First-principles data

Compound & Case & Theory & Remark & Result \\
\hline
amorphous InGaZnO_x (In/Ga/Zn molar ratio 1/1/4) & O atom (neighbours Zn at 2.05 Å (which has 5 O), Zn at 2.05 Å (4 O), In at 2.15 Å (5 O), In at 2.22 Å (4 O); 2.39 Å from the defect) at an O vacancy (charge +1; the missing O was bonded to 2 In and 2 Zn; nearest metals In at 1.7 Å, Zn at 2.0 Å, Zn at 2.3 Å, Ga at 3.0 Å and In at 3.1 Å) & HSE06 on r²SCAN geometries & a learned potential made the glass; this form is never the stable one in HSE06 & net s spin on the atom (in its PAW sphere) 0.005 electrons; net p spin on the atom (in its PAW sphere) 0.055 electrons \\
amorphous InGaZnO4 (cooled at 3 K/ps) & Ga atom (neighbours O at 1.84, 1.89 and 1.89 Å; nearest metal Zn at 2.95 Å; 1.84 Å from the defect) with the most spin in its sphere at an O vacancy (charge +1; the missing O was bonded to 1 Ga and 2 Zn; nearest metals Ga at 1.8 Å, Zn at 2.1 Å, Zn at 2.1 Å, Zn at 3.2 Å and Zn at 3.5 Å) & LAK on r²SCAN geometries & a learned potential made the glass; this form is never the stable one in HSE06 & net s spin on the atom (in its PAW sphere) 0.120 electrons; net p spin on the atom (in its PAW sphere) 0.118 electrons; net d spin on the atom (in its PAW sphere) -0.001 electrons \\
a-GaZnO (Ga:Zn = 2:1) & Ga atom (neighbours O at 1.85, 1.85, 1.86 and 1.87 Å; nearest metal Zn at 2.82 Å; 7.81 Å from the defect) at an O vacancy holding one H (charge 0; as H on metal; the missing O was bonded to 2 Ga and 1 Zn; nearest metals Ga at 1.9 Å, Ga at 2.0 Å, Zn at 2.1 Å, Ga at 2.6 Å and Zn at 3.1 Å) & DFT-r2SCAN & a learned potential made the glass; this form is never the stable one in HSE06 & net s spin on the atom (in its PAW sphere) 0.005 electrons; net p spin on the atom (in its PAW sphere) 0.004 electrons; net d spin on the atom (in its PAW sphere) 0.001 electrons \\
amorphous In-Ga-Zn oxide (In:Ga:Zn = 1:1:2) & O atom (neighbours Ga at 1.91 Å (which has 4 O), Zn at 1.93 Å (3 O), Zn at 2.17 Å (4 O), In at 2.58 Å (6 O); 2.42 Å from the defect) at interstitial H (charge 0; as H on metal; nearest metals Zn at 1.8 Å, Zn at 1.8 Å, Ga at 2.5 Å, Zn at 2.9 Å and Zn at 3.0 Å) & LAK on r²SCAN geometries & a learned potential made the glass; the structure isn't a minimum in HSE06; this form is never the stable one in HSE06 & net s spin on the atom (in its PAW sphere) 0.004 electrons; net p spin on the atom (in its PAW sphere) 0.098 electrons \\
a-GaZnO (Ga:Zn = 1:5) & Zn atom (neighbours O at 1.82, 1.87 and 2.02 Å; nearest metal Ga at 2.86 Å; 2.08 Å from the defect) at an O vacancy holding one H (charge 0; as H on metal; the missing O was bonded to 1 Ga and 3 Zn; nearest metals Ga at 1.7 Å, Zn at 2.1 Å, Zn at 2.1 Å, Zn at 2.5 Å and Ga at 3.2 Å) & HSE06 on r²SCAN geometries & a learned potential made the glass; this form is never the stable one in HSE06 & net s spin on the atom (in its PAW sphere) -0.001 electrons; net p spin on the atom (in its PAW sphere) 0.010 electrons; net d spin on the atom (in its PAW sphere) 0.012 electrons \\
amorphous InGaZnO_x (In/Ga/Zn molar ratio 3/1/1) & O atom (neighbours Zn at 1.91 Å (which has 4 O), Zn at 1.99 Å (4 O), Zn at 2.08 Å (4 O), In at 2.27 Å (6 O); 2.49 Å from the defect) at an O vacancy holding two H (charge +1; as two H on metals; the missing O was bonded to 1 In and 3 Zn; nearest metals Zn at 2.0 Å, Zn at 2.1 Å, In at 2.2 Å, Zn at 2.8 Å and Zn at 3.3 Å) & DFT-r2SCAN & a learned potential made the glass; the structure isn't a minimum in HSE06; this form is never the stable one in HSE06 & net s spin on the atom (in its PAW sphere) 0.002 electrons; net p spin on the atom (in its PAW sphere) 0.116 electrons \\
amorphous InGaZnO_x (In/Ga/Zn molar ratio 1/3/2) & O atom (neighbours Ga at 1.85 Å (which has 4 O), Ga at 1.88 Å (5 O), In at 2.18 Å (5 O); 2.32 Å from the defect) at interstitial H (charge 0; as H on metal; nearest metals In at 2.2 Å, Ga at 2.7 Å, Ga at 2.9 Å, Zn at 3.0 Å and Zn at 3.0 Å) & HSE06 on r²SCAN geometries & a learned potential made the glass; this form is never the stable one in HSE06 & net s spin on the atom (in its PAW sphere) 0.003 electrons; net p spin on the atom (in its PAW sphere) 0.060 electrons \\
a-GaZnO (Ga:Zn = 1:2) & Zn atom (neighbours O at 1.90, 1.98 and 2.10 Å; H at 1.68 Å; nearest metal Zn at 2.78 Å; 1.68 Å from the defect) at an O vacancy holding one H (charge 0; as H on metal; the missing O was bonded to 1 Ga and 3 Zn; nearest metals Ga at 2.0 Å, Zn at 2.0 Å, Zn at 2.3 Å, Zn at 2.6 Å and Ga at 3.5 Å) & DFT-r2SCAN & a learned potential made the glass; this form is never the stable one in HSE06 & net s spin on the atom (in its PAW sphere) 0.004 electrons; net p spin on the atom (in its PAW sphere) 0.005 electrons; net d spin on the atom (in its PAW sphere) 0.002 electrons \\
amorphous In-Ga-Zn oxide (In:Ga:Zn = 4:2:3) & Zn atom (neighbours O at 1.92, 1.97, 2.10 and 2.38 Å; H at 1.78 Å; nearest metal Zn at 2.72 Å; 1.78 Å from the defect) at interstitial H (charge 0; as H on metal; nearest metals Zn at 1.8 Å, Ga at 2.6 Å, Zn at 2.8 Å, In at 2.8 Å and In at 3.1 Å) & DFT-r2SCAN & a learned potential made the glass; the structure isn't a minimum in HSE06; this form is never the stable one in HSE06 & net s spin on the atom (in its PAW sphere) 0.004 electrons; net p spin on the atom (in its PAW sphere) 0.020 electrons; net d spin on the atom (in its PAW sphere) 0.041 electrons \\
a-InGaO (In:Ga = 1:1) & In atom (neighbours O at 2.07, 2.13, 2.13 and 2.18 Å; nearest metal Ga at 2.95 Å; 1.92 Å from the defect) at an O vacancy (charge +1; the missing O was bonded to 2 In and 1 Ga; nearest metals Ga at 1.7 Å, In at 1.9 Å, In at 2.7 Å, Ga at 3.1 Å and Ga at 3.2 Å) & LAK on r²SCAN geometries & a learned potential made the glass; this form is never the stable one in HSE06 & net s spin on the atom (in its PAW sphere) 0.044 electrons; net p spin on the atom (in its PAW sphere) 0.051 electrons; net d spin on the atom (in its PAW sphere) 0.013 electrons \\
a-GaZnO (Ga:Zn = 1:1) & Ga atom (neighbours O at 1.82, 1.83 and 1.85 Å; nearest metal Zn at 3.14 Å; 1.9 Å from the defect) at an O vacancy (charge +1; the missing O was bonded to 2 Ga and 1 Zn; nearest metals Ga at 1.8 Å, Ga at 1.9 Å, Zn at 2.6 Å, Ga at 3.5 Å and Ga at 3.8 Å) & HSE06 on r²SCAN geometries & a learned potential made the glass; this form is never the stable one in HSE06 & net s spin on the atom (in its PAW sphere) 0.036 electrons; net p spin on the atom (in its PAW sphere) 0.062 electrons; net d spin on the atom (in its PAW sphere) 0.012 electrons \\
amorphous InGaZnO_x (In/Ga/Zn molar ratio 1/3/6) & Zn atom (neighbours O at 1.86, 1.91 and 1.92 Å; nearest metal Zn at 2.98 Å; 2.32 Å from the defect) at an O vacancy (charge +1; the missing O was bonded to 1 In, 1 Ga and 2 Zn; nearest metals Ga at 1.9 Å, Zn at 2.0 Å, Zn at 2.3 Å, In at 2.8 Å and Ga at 3.5 Å) & HSE06 on r²SCAN geometries & a learned potential made the glass; this form is never the stable one in HSE06 & net s spin on the atom (in its PAW sphere) -0.001 electrons; net p spin on the atom (in its PAW sphere) 0.003 electrons; net d spin on the atom (in its PAW sphere) 0.007 electrons \\
amorphous InGaZnO_x (In/Ga/Zn molar ratio 5/1/6) & Zn atom (neighbours O at 1.97, 2.00 and 2.07 Å; nearest metal Zn at 2.86 Å; 1.85 Å from the defect) at an O vacancy (charge +1; the missing O was bonded to 4 Zn; nearest metals Zn at 1.8 Å, Zn at 1.8 Å, Zn at 1.9 Å, Zn at 2.1 Å and Ga at 3.4 Å) & LAK on r²SCAN geometries & a learned potential made the glass; it may ionize in a larger cell; this form is never the stable one in HSE06 & net s spin on the atom (in its PAW sphere) 0.018 electrons; net p spin on the atom (in its PAW sphere) 0.019 electrons; net d spin on the atom (in its PAW sphere) 0.014 electrons \\
amorphous InGaZnO_x (In/Ga/Zn molar ratio 1/4/1) & Ga atom (neighbours O at 1.81, 1.83, 1.83 and 1.86 Å; nearest metal Zn at 3.07 Å; 4.37 Å from the defect) at an O vacancy (charge +1; the missing O was bonded to 2 Ga and 1 Zn; nearest metals Zn at 1.8 Å, Ga at 1.8 Å, Ga at 2.3 Å, Zn at 3.5 Å and In at 3.6 Å) & LAK on r²SCAN geometries & a learned potential made the glass; this form is never the stable one in HSE06 & net s spin on the atom (in its PAW sphere) 0.003 electrons; net p spin on the atom (in its PAW sphere) 0.003 electrons; net d spin on the atom (in its PAW sphere) 0.001 electrons \\
amorphous InGaZnO_x (In/Ga/Zn molar ratio 4/1/1) & In atom (neighbours O at 2.06, 2.07, 2.12 and 2.22 Å; nearest metal Ga at 2.98 Å; 1.81 Å from the defect) with the most spin in its sphere at an O vacancy (charge +1; the missing O was bonded to 4 In; nearest metals In at 1.8 Å, In at 2.1 Å, In at 2.2 Å, In at 2.6 Å and In at 3.6 Å) & HSE06 on r²SCAN geometries & a learned potential made the glass; this form is never the stable one in HSE06 & net s spin on the atom (in its PAW sphere) 0.073 electrons; net p spin on the atom (in its PAW sphere) 0.058 electrons; net d spin on the atom (in its PAW sphere) 0.011 electrons \\
amorphous InGaZnO_x (In/Ga/Zn molar ratio 2/3/1) & In atom (neighbours O at 2.03, 2.07, 2.07 and 2.13 Å; nearest metal Zn at 3.28 Å; 2.29 Å from the defect) at an O vacancy (charge +1; the missing O was bonded to 3 In; nearest metals In at 1.7 Å, In at 2.2 Å, In at 2.3 Å, Ga at 3.1 Å and Zn at 3.4 Å) & LAK on r²SCAN geometries & a learned potential made the glass; this form is never the stable one in HSE06 & net s spin on the atom (in its PAW sphere) 0.009 electrons; net p spin on the atom (in its PAW sphere) 0.005 electrons; net d spin on the atom (in its PAW sphere) 0.005 electrons \\
amorphous InGaZnO_x (In/Ga/Zn molar ratio 1/2/1) & Zn atom (neighbours O at 1.87, 1.91 and 2.01 Å; nearest metal Ga at 3.11 Å; 2.41 Å from the defect) at an O vacancy (charge +1; the missing O was bonded to 1 In, 2 Ga and 1 Zn; nearest metals Ga at 1.8 Å, In at 2.4 Å, Ga at 2.4 Å, Zn at 2.4 Å and Ga at 3.5 Å) & HSE06 on r²SCAN geometries & a learned potential made the glass; this form is never the stable one in HSE06 & net s spin on the atom (in its PAW sphere) 0.003 electrons; net p spin on the atom (in its PAW sphere) 0.006 electrons; net d spin on the atom (in its PAW sphere) 0.005 electrons \\
a-InZnO (In:Zn = 2:1) & In atom (neighbours O at 2.12, 2.14, 2.14, 2.14 and 2.18 Å; nearest metal Zn at 3.18 Å; 4.81 Å from the defect) at an O vacancy holding one H (charge 0; as H on metal; the missing O was bonded to 2 In and 1 Zn; nearest metals In at 2.0 Å, In at 2.0 Å, Zn at 3.0 Å, Zn at 3.3 Å and In at 3.7 Å) & DFT-r2SCAN & a learned potential made the glass; it may ionize in a larger cell; this form is never the stable one in HSE06 & net s spin on the atom (in its PAW sphere) 0.002 electrons; net p spin on the atom (in its PAW sphere) 0.000 electrons; net d spin on the atom (in its PAW sphere) 0.001 electrons \\
amorphous In-Ga oxide (In:Ga = 1:2) & O atom (neighbours Ga at 1.88 Å (which has 4 O), Ga at 2.08 Å (5 O), In at 2.22 Å (5 O), In at 2.35 Å (6 O); 2.41 Å from the defect) at an O vacancy (charge +1; the missing O was bonded to 1 In and 2 Ga; nearest metals Ga at 1.5 Å, Ga at 1.9 Å, In at 2.4 Å, Ga at 3.5 Å and Ga at 3.5 Å) & DFT-r2SCAN & a learned potential made the glass; this form is never the stable one in HSE06 & net s spin on the atom (in its PAW sphere) 0.005 electrons; net p spin on the atom (in its PAW sphere) 0.063 electrons \\
a-InZnO (In:Zn = 1:2) & In atom (neighbours O at 2.13, 2.13, 2.14, 2.23, 2.24 and 2.35 Å; nearest metal Zn at 2.98 Å; 3.66 Å from the defect) at interstitial H (charge 0; as H on metal; nearest metals Zn at 1.7 Å, Zn at 1.8 Å, In at 2.8 Å, Zn at 2.9 Å and Zn at 3.3 Å) & DFT-r2SCAN & a learned potential made the glass; the structure isn't a minimum in HSE06; this form is never the stable one in HSE06 & net s spin on the atom (in its PAW sphere) -0.002 electrons; net p spin on the atom (in its PAW sphere) -0.002 electrons; net d spin on the atom (in its PAW sphere) 0.001 electrons \\
amorphous InGaZnO_x (In/Ga/Zn molar ratio 2/1/1) & In atom (neighbours O at 2.03, 2.12, 2.15, 2.16 and 2.47 Å; nearest metal Ga at 3.10 Å; 2.49 Å from the defect) at an O vacancy (charge +1; the missing O was bonded to 3 In and 1 Zn; nearest metals In at 1.4 Å, In at 2.5 Å, In at 2.6 Å, Zn at 2.6 Å and Zn at 3.6 Å) & HSE06 on r²SCAN geometries & a learned potential made the glass; it may ionize in a larger cell; this form is never the stable one in HSE06 & net s spin on the atom (in its PAW sphere) 0.017 electrons; net p spin on the atom (in its PAW sphere) 0.005 electrons; net d spin on the atom (in its PAW sphere) 0.002 electrons \\
Ga2O3 in the amorphous state & Ga atom (neighbours O at 1.83, 1.85, 1.86 and 1.88 Å; nearest metal Ga at 2.94 Å; 3.86 Å from the defect) at an O vacancy holding two H (charge +1; as one H on metal and a hydroxyl; the missing O was bonded to 3 Ga; nearest metals Ga at 1.9 Å, Ga at 1.9 Å, Ga at 2.5 Å, Ga at 3.3 Å and Ga at 3.5 Å) & HSE06 on r²SCAN geometries & a learned potential made the glass; this form is never the stable one in HSE06 & net s spin on the atom (in its PAW sphere) 0.005 electrons; net p spin on the atom (in its PAW sphere) 0.005 electrons; net d spin on the atom (in its PAW sphere) 0.001 electrons \\
a-InGaO (In:Ga = 3:1) & In atom (neighbours O at 2.06, 2.09, 2.09 and 2.10 Å; nearest metal Ga at 3.18 Å; 2.3 Å from the defect) at an O vacancy (charge +1; the missing O was bonded to 4 In; nearest metals In at 2.0 Å, In at 2.3 Å, In at 2.6 Å, In at 3.4 Å and In at 3.9 Å) & LAK on r²SCAN geometries & a learned potential made the glass; it may ionize in a larger cell; this form is never the stable one in HSE06 & net s spin on the atom (in its PAW sphere) 0.018 electrons; net p spin on the atom (in its PAW sphere) 0.012 electrons; net d spin on the atom (in its PAW sphere) 0.006 electrons \\
amorphous InGaZnO_x (In/Ga/Zn molar ratio 10/1/1) & In atom (neighbours O at 2.06, 2.09, 2.10 and 2.18 Å; nearest metal In at 3.20 Å; 2.05 Å from the defect) at an O vacancy (charge +1; the missing O was bonded to 3 In; nearest metals In at 1.7 Å, In at 2.1 Å, In at 2.7 Å, In at 3.0 Å and In at 3.5 Å) & LAK on r²SCAN geometries & a learned potential made the glass; the structure isn't a minimum in HSE06; this form is never the stable one in HSE06 & net s spin on the atom (in its PAW sphere) 0.009 electrons; net p spin on the atom (in its PAW sphere) 0.032 electrons; net d spin on the atom (in its PAW sphere) 0.012 electrons \\